Formula, Symmetry, Case, Method, Remark, Result
Ti diffusion along the coincidence interface of Cu(111) with bcc Ta(110), -, "matched at 14:10 surface cells, rotated by 10.2°, Ta strained by 3.1% and -2.7%", RPBE, the same calculation in r2SCAN missed its lab check; an idealized interface, segregation energy from the energetically most favorable site in bulk copper (negative if exothermic) -0.32 eV
ligand-transfer intermediate in the gas-phase reaction Ta(CH3)2Cl3 + Al(CH3)3 → Ta(CH3)3Cl2 + Al(CH3)2Cl, -, "singlet, with both the old and the new bonds", ωB97X-D3(BJ), -, entropy change from the isolated reactants at 298 K and 1 bar -186.8 J/(mol K); Hirshfeld fragment charge (first reactant) 0.05 e
Cl* on Al-terminated Ni2Al3(10-11) (* = surface-bound atom), -, -, rev-vdW-DF2, this method missed its lab check, "surface binding energy of the adsorbate, Eb (negative if bound) -4.35 eV; formation energy ΔEf with respect to gaseous HCl and H2 -2.07 eV"
aqueous species NiF(H2O)5²⁺, -, "octahedral, doublet", B3LYP-D4/C-PCM with 12 explicit outer waters, a species may have a lower form, mean distance from nickel to the coordinated fluorine atoms 1.851 angstrom; average Ni–OH₂ bond length 1.982 angstrom; number of hydrogen bonds donated to outer-sphere water molecules 10; number of solute–outer water hydrogen bonds with the solute as acceptor 4
adsorbed TaCl on the Si-terminated (10-12) surface of TaSi2 at a preadsorbed Si coverage of 15.7 atoms nm⁻², -, 1.53 nm² cell, RPBE//rev-vdW-DF2, the same calculation in rev-vdW-DF2 missed its lab check on clean surfaces; an adsorbed state may be short-lived; the layer has a lower arrangement that the search missed; the layer is metastable, "formation energy, ΔE_form, using solid Ta, HCl gas and H2 gas as references -1.98 eV"
unpassivated (110) face of rutile-structured SnO2, -, "ordered monolayer of the carboxylic acid C12H25NO2 (R-COOH → RCOO* + H*, R = 11-aminoundecyl, H* on a surface anion)", optB88-vdW on rev-vdW-DF2 geometries, "not checked against measurements; sensitive to the slab's thickness; a small difference, which magnifies errors; at one density or more, not every molecule is bonded to the surface; at one density or more, protons moved, so the layer isn't quite the equation's product", differential reaction energy per molecule from 3.11 to 4.66 molecules/nm² (negative = favorable) -2.4 eV
"transfer of one hydrogen atom from CoH(PF3)4* to the surface, leaving Co(PF3)4*, on P-modified CoSi(100) (Co/Si-terminated, 5.1 preadsorbed P/nm²)", -, 1.56 nm² cell, optB88-vdW//rev-vdW-DF2, this method puts whole depositions too far uphill; the surface itself rearranges, reaction energy for separately adsorbed reactants and products 0.41 eV
BP (F-43m) with Ge on 6.25% of the P sites (2.7×10²¹ cm⁻³), -, "periodic array of neutral dopants, at the undoped r2SCAN lattice, no spin-orbit coupling", DFT (r2SCAN), not checked against measurements, "VBM position above EF in the charged, jellium-compensated undoped cell with the same hole count 0.550 eV"
MoN(PF3) adsorbed on the Mo/N-terminated (001) surface of β-Mo2N, -, -, RPBE//rev-vdW-DF2, the same calculation in rev-vdW-DF2 missed its lab check; a ligand is bound by another atom than usual, "energy of formation from Mo(s), HF(g), PH3(g), NH3(g) and H2(g) -0.04 eV"
clean (111) surface of platinum, -, "Cl atom (bonded to 3 Pt of the surface; one of 2 alike) of the adsorbed product of the step WCl4* → WCl3* + Cl* (earlier: WCl5 dissociates at its bond to Cl), coverage 0.94 per nm²", PBEsol ΔSCF on r2SCAN+rVV10 geometries, not checked against measurements; the program warned about the relaxation's electronic state; the product may have lower forms, ΔBE(Cl 2p3/2) vs. Cl bonded to H in HCl(g) (adsorbate-free surface work function Φ added) -3.10 eV
silicon, Fd-3m, "cleavage fracture on a (111) plane decorated with Ge_Si substitutional defects, 3.9 Ge per nm² or 1 per 2 primitive cells of the plane, neutral cell, cut between atomic planes 2.36 Å apart, with Ge on the relaxed surface after cleaving", DFT (r2SCAN), may depend on the slab's thickness; on a k-mesh that may miss the band edges, computed slab band gap including surface states 0.37 eV
formation of Hf(N(CH3)2)3(SiH3) and SiH3N(CH3)2 from Hf(N(CH3)2)4 and Si2H6 in the gas phase, -, -, ωB97X-D3(BJ), -, ΔS_rxn at 298 K and 1 bar 9.9 J/(mol K); ΔZPE_rxn 6.1 kJ mol⁻¹
clean GaSb(110) surface, -, "etch step *Ga + *SbH2 + HF(g) → *Ga-F + SbH3(g) (HF turning SbH2 into SbH3; once the site has reacted with 2 HF), 1.58 nm² cell", ωB97M-V//r2SCAN+rVV10, not checked against measurements; other bonds change too; the reference surface relaxed to a lower form, "E_rxn at the best site found, isolated reactants to isolated products -0.07 eV"
V_O near the Al2O3/In0.5Ga0.5As(001) interface (As-terminated In0.5Ga0.5As), -, "1.3 Å into the amorphous Al2O3 from interface 2, the lower As-terminated (001) face of In0.5Ga0.5As against Al2O3, at a site bonded to 3 Al, Fermi level at the VBM of In0.5Ga0.5As, against O2 molecules", HISS, one site in one model; includes a wider rearrangement of the stack; not checked against measurements, E_f (q = +1) 6.18 eV
tantalum nitride, Fm-3m, "substrate-free layer, 0.47 nm thick, parallel to the (110) plane, 3 atomic layers, 300 K, current along [001]", DFT (r2SCAN), "not checked against measurements; magnetic here, unlike the bulk, perhaps spuriously; functionals differ widely on its moments; another spin state competes", ballistic conductance normalised to width 5.63 G₀/nm; area-normalized ballistic conductance 0.935 ×10¹⁵ S/m²; Sharvin conductance per unit area relative to the bulk value 0.629; electrical conductivity normalized to the bulk value for the same constant relaxation time 0.439; relative contribution of the majority spin channel to the total ballistic conductance 50 %
trinickel aluminide, Pm-3m, "Al randomly substituted for Ni, 5.8 per 100 lattice sites, or 8% of the Ni sites, begun with parallel moments, atoms at rest, averaged over directions, two spin channels in parallel", r2SCAN + Kubo-Greenwood on PBEsol geometries, "the extrapolation to zero broadening is over 20% unsure; spin mixing could raise it; spin-orbit coupling, which is left out, would probably raise it; any ferromagnetism of this host is weak, and may not be real; this functional tends to overestimate metals' moments", ρ_res 47.0 μΩ cm; residual resistivity per unit defect concentration 8.1 μΩ cm per % of sites
reactant complex of the gas-phase silylation Sc(N(CH3)2)3 + SiH4 → Sc(N(CH3)2)2(SiH3) + HN(CH3)2, -, singlet, PW6B95-D3(BJ)//ωB97X-D3(BJ), not checked against measurements, "enthalpy minus the summed enthalpies of the isolated reactants, all at 298 K -35.3 kJ mol⁻¹"
O interstitial in amorphous In-Zn-O (In:Zn = 1:3), -, "at a site where it rests at charge 0 as a peroxide ion, with O bonded to Zn at 2.01 Å, Zn at 2.09 Å, In at 2.21 Å, and O bonded to Zn at 1.97 Å, In at 2.15 Å, Fermi level at the conduction band minimum, against ½O2", hybrid DFT (HSE06), "a learned potential made the glass; not checked against measurements, and a related check on crystals missed; a single hole may be bound too weakly; one site in one model", E_f (q = -1) 0.80 eV
Ga–N bond cleavage in GaCl2(H2O)-NHGa(OH)2(H2O) (a cluster model of GaN) by HF in aqueous solution, -, "3 further explicit waters, etchant at 1 mol/L, a path on which the metal first binds the new group", LC-ωPBE-D3(BJ)/SMD//B3LYP-D4, "this method missed its lab check; the metal has fewer neighbors than in many solids, so may react far more easily than its film; the metal may hold too few waters; ωB97M-V's barriers on metals are below measured ones; forms with a further bridge, which can be much lower, were left out", activation free energy at 25 °C (largest rise from the reactants or any earlier minimum) 65.5 kJ mol⁻¹; lg(k/s⁻¹) per bond from Eyring theory at 25 °C and c(etchant) = 1 mol/L 1.3
wurtzite gallium nitride, -, "complex of iron on the gallium site and scandium on the gallium site (Fe_{Ga}–Sc_{Ga}), charge 0, spin 5/2, about C1 symmetry, nucleus: Sc with 4 N at 2.05 to 2.07 Å, part of the defect, 3.21 Å from the atom with the most spin", DD-PBE0 on HSE06 geometries, transition-metal guests' couplings missed their lab check, ⁴⁵Sc isotropic hfc constant 4.20 MHz; anisotropic hyperfine constant b of ⁴⁵Sc (A∥ = a + 2b) -0.56 MHz
amorphous indium gallium zinc oxide with an atomic ratio of In:Ga:Zn = 3:1:1, -, "H atom (neighbours Ga at 1.54 Å (which has 3 O); nearest O at 2.37 and 2.38 Å) at an O vacancy with one H 3.4 Å away (charge -1; as H on metal; the missing O was bonded to 2 In, 1 Ga and 1 Zn; the metals nearest to the vacant site are In at 1.9 Å, In at 1.9 Å, In at 2.5 Å, Zn at 2.5 Å and Ga at 3.3 Å)", LAK on r2SCAN geometries, "such values missed their lab check, which had only other elements; a learned potential made the glass; metals trap two of the electrons, and in HSE06 such forms are almost never as stable as charge +1", C_Q (e²qQ/h) of ²H 0.083 MHz; electric field gradient asymmetry parameter 0.10
reaction Ir(C2H4)2(Cp)* → Ir(C2H4)(Cp)* + C2H4* on Ir(111) precovered with 7.4 O per nm², -, 1.61 nm² cell, RPBE//rev-vdW-DF2, "the barrier may be far too high, as the path may not begin at the reactant's lowest pose; any barrier to entering the layer is left out; DFT didn't follow the whole path", TS energy vs. gas-phase reactant 1.79 eV
nickel, Fm-3m, "open ledge with line direction [11-2] on the (111)-oriented surface, unreconstructed, one layer high, from the vicinal (132) surface with terraces 4.9 Å wide, for the Ni atom with 9 neighbours within 2.94 Å", DFT-PBEsol, -, displacement Δz from the ideal bulk site along the outward normal of the vicinal surface -0.02 angstrom; average bond length change relative to bulk -0.8 %; mean energy of the filled d states (EF set to zero) -1.83 eV; on-site magnetic moment m 0.69 μB
[WO(C6H4O2)2(OH)]⁻ in aqueous solution, -, "distorted octahedral, singlet, ligand bound by 4 phenolic O; ligand, in any protonation state: catecholate", B3LYP-D4/C-PCM with no outer waters, -, distance from the most positive H to its bonded O atom 0.971 angstrom; vibrational zero-point energy 502.0 kJ mol⁻¹; CN of W 6
an adlayer of atomic P on Rh(100), -, 1.16 nm² cell, rev-vdW-DF2, -, WF at 10.3 per nm² 5.50 eV; Bader net charge per adsorbed species (mean) at 10.3/nm² 0.14 e; WF at 13.8 per nm² 5.48 eV; Bader net charge per adsorbed species (mean) at 13.8/nm² 0.12 e
a-TiSi2O6, -, "one CH4 molecule, at one cell's lowest site, centred 3.24 Å from the nearest atom of the undisturbed glass, closest contact H to O 2.45 Å, at rest", r2SCAN+rVV10, a learned potential made the glass, "highest harmonic normal-mode frequency of the gas species with the glass network fixed 3150 cm^-1; 2nd largest harmonic wavenumber of the guest species with the host immobilized 3140 cm^-1; 3rd highest harmonic frequency from the guest-only partial Hessian 3120 cm^-1; guest harm. vib. freq. (4th highest, glass fixed) 3010 cm^-1; guest harm. vib. freq. (5th highest, glass fixed) 1550 cm^-1; guest harm. vib. freq. (6th highest, glass fixed) 1540 cm^-1"
gas-phase ligand exchange Ti(N(CH3)2)2Cl2 + Al(CH3)3 → Ti(N(CH3)2)(CH3)Cl2 + Al(N(CH3)2)(CH3)2, -, -, r2SCAN-D4//ωB97X-D3(BJ), not checked against measurements; the saddle lies below the separated products, 298 K activation enthalpy for the singlet channel measured from the separated-reactant asymptote 7.9 kJ mol⁻¹
Y on Ti's site in amorphous Ti35Al15N50, -, mean over sites, PBEsol on r2SCAN geometries, not checked against measurements; a learned potential made the glass, "ΔE_sub, reference: bulk Y, bulk Ti 0.13 eV"
"GaN, layered hexagonal, buckling suppressed by constraint, cation-site dopants Ca (16.7%) and Si (16.7%)", -, "clamped to the wurtzite phase's (0001) plane at 0% biaxial strain, one quasi-random Ga32Ca8Si8N48 cell", DFT (LDA), not checked against measurements, ΔE vs. wurtzite film 487.9 meV per formula unit
Si vacancy with added 3 H near the interface of SiO2 on Si(001) (model 2), -, 2.7 Å into the Si from interface 1, hybrid DFT (HSE06), one site in one model; one charge is only metastable; includes a wider rearrangement of the stack; this method missed its lab check, thermodynamic transition level ε(0/-1) relative to the Si valence band maximum 1.15 eV
ZrSiO4, I41/amd, "F on O's site next to interstitial H, charge -1, spin 1/2, about C1 symmetry, nucleus: Si with 1 H at 1.46 Å, 3 O at 1.65 to 1.68 Å and 1 F at 1.96 Å, 3.63 Å from the atom with the most spin", hybrid DFT (HSE06), the isotropic part lacks core polarization, isotropic ²⁹Si hyperfine parameter A_iso -62.8 MHz; ²⁹Si anisotropic HFCC A_aniso (A∥ = A_iso + 2A_aniso) -1.84 MHz
non-crystalline In-Zn oxide of metal composition In:Zn = 1:5, -, "O atom (neighbours Zn at 1.91 Å (which has 4 O), In at 2.08 Å (6 O), In at 2.13 Å (6 O)), defect-free, quenched sample 5", r2SCAN ΔSCF, not checked against measurements; a learned potential made the glass, XPS chemical shift ΔEb of the O 1s level relative to its mean in the defect-free film -0.50 eV